[DFT-HSE06] MgZrSi2O7 [C2]: volume = 11.5 Å³ per atom
[DFT-r2SCAN] Cu₂RbCsF₆ [I422, tetragonal], at 4 GPa: volume = 13.8 Å³ per atom
[rVV10] W₂NbTaSe₆Te₂ [P3m1, trigonal]: volume = 23.3 Å³ per atom
[DFT-HSE06] Cs2RbSbF6 [Fm-3m]: volume = 23.3 Å³ per atom
[mBEEF] AsP [C2/m, monoclinic], at 0.5 GPa (remark: doubtful: it relaxed to a cell whose proportions differ from the given one's by over 8%): volume = 25.1 Å³ per atom
[DFT-HSE06] Al₂Ga₂Sc₃N₇ [R3m, rhombohedral]: volume = 9.9 Å³ per atom
[HISS] Zn7CuO8 [P4/mmm]: volume = 9.6 Å³ per atom
[DFT-PBEsol] NiPt₂Mn₃Fe₂ [Pmm2, orthorhombic]: volume = 12.3 Å³ per atom